First-principles data

Q: What does HSE06 give for a missing Zn atom paired with a S substitutional on O in B4 zinc oxide (charge +1, spin 1/2, about C1 symmetry, nucleus: Zn with 3 O at 1.95 to 1.96 Å and 1 S at 2.42 Å, 2.42 Å from the atom with the most spin) (remark: the isotropic part lacks core polarization)?
A: The isotropic hyperfine coupling constant of ⁶⁷Zn is -8.52 MHz and the ⁶⁷Zn dipolar hyperfine coupling T (A∥ = a_iso + 2T) is 0.83 MHz.